According to PW91, MgZnSi2As4 [I-4] (-2.4% uniaxial strain along [110]) (remark: doubtful) has a mean electron mass of 0.18 electron masses. According to GGA-PBEsol, rhombohedral TiSi4C5 [R3m] ((0001) in-plane biaxial strain of +1%) has a mean electron mass of 0.91 electron masses. According to GGA-PBEsol, orthorhombic K3Ca2SbO6 [Fddd] (+1.12% shear, axes [001] and [010]) has a mean electron mass of 0.44 electron masses. At the GGA-PBE level, LiCuCl2 [R-3m] (at 3 GPa) shows a mean electron mass of 0.39 electron masses.